Simulation summary

* BaLaAlHfO6 (R3): r²SCAN E_f -3.55 eV/atom
* β-lithium gallium oxide: r2SCAN+rVV10 net magnetic moment μ 0.00 μ_B/atom
* Be2Si2BAs5 (I-42d): r2SCAN+rVV10 E_f -0.20 eV/atom
* Pt2ThO6 (P-31m), (10-11) face: r²SCAN surface energy per unit area 1.47 J m-2